Simulation summary

Q: What does HSE06 hybrid DFT give for the Hf3O(11-20) surface (space group P6322, No. 182) (13.8 Å slab)?
A: The work function φ is 3.4 eV.

Task: estimate the r2SCAN meta-GGA result for a neutral vacancy on the gold sublattice in Sr4AuN2I (space group R-3m, No. 166) (32-site supercell).
Answer: mean radial shift ⟨Δr⟩ of the defect's first neighbours (negative if inward) 0.002 Å and greatest distance moved by any host atom 0.029 Å

Q: What does DFT (PBEsol) give for MoGaO4 (space group I41md, No. 109) (remark: without LO-TO splitting)?
A: The ω_max(Γ) is 722 cm^-1.

Task: estimate the PET-MAD-S 1.6 (machine-learned potential) result for SrRu2SiP (space group I4mm, No. 107).
Answer: elastic stiffness constant C44 59.14 GPa, Poisson's ratio (Voigt–Reuss–Hill average) 0.166, polycrystalline P-wave velocity 4.872 km s⁻¹, shear sound speed (polycrystalline) 3.085 km s⁻¹ and θD from the mean sound velocity 382.9 K

Task: estimate the r²SCAN-L result for Y5Ir4In (space group P4/mmm, No. 123).
Answer: mean density of states in a window of roughly ±0.4 eV centred on EF 0.481 states/eV per atom

Q: What does HSE06 hybrid DFT give for TaSi2C3 (space group Cmc21, No. 36)?
A: The computed energy band gap is 0.0 eV.

Task: estimate the HSE06 hybrid DFT result for MgIn4GaO8 (space group R3m, No. 160).
Answer: computed energy band gap 0.0 eV

Q: What does r2SCAN meta-GGA give for the PbCuF4(010) surface (space group C2/m, No. 12) (8.6 Å slab)?
A: The largest atomic spin magnetic moment is 0.751 μB.